Simulation summary

PBEsol+SOC gives Mn3Mo (space group Immm) (-0.8% biaxial strain in the (001) plane) a density of states within about 0.2 eV of the Fermi level of 1.363 states/eV per atom, a largest spin moment on one atom of 1.520 μB and a largest orbital moment on one atom, in size of 0.008 μB.
PET-OMat-S (machine-learned potential) gives CaPdNiP2 (space group I-4m2) (+1.2% uniaxial strain along [001]) an energy relative to the unstrained cell of 1.022 meV/atom and a uniaxial stress, positive in tension of 1.695 GPa.
r²SCAN+SOC predicts that tetragonal calcium platinum hydride Ca2PtH4 (space group #139) has a volume of 12 Å³ per atom.
DFT (LDA) predicts that monoclinic intermetallic Cu4ZnAl (space group #12) (biaxially strained by -0.75% in the (100) plane) has a density of states within about 0.2 eV of the Fermi level of 0.268 states/eV per atom.
TASK gives cubic iridium bismuth sulfide IrBiS (space group #198) a calculated band gap of 1.1 eV.
MACE-MPA-0 (machine-learned potential) predicts that tetragonal germanium(IV) sulfide (space group #122) (+2.4% biaxial strain in (110), no Poisson relaxation) has a lowest optical phonon at the zone centre (negative if imaginary) of 82.34 cm⁻¹.
DFT-r2SCAN predicts that monoclinic Ge6SiC (space group #6) has a density of states within about 0.4 eV of the Fermi level of 0.121 states/eV per atom.
DFT-PBEsol gives K2NiF4-type Ca2SiO4 (space group I4/mmm) (+1% biaxial strain in the (100) plane) a static dielectric constant of 17.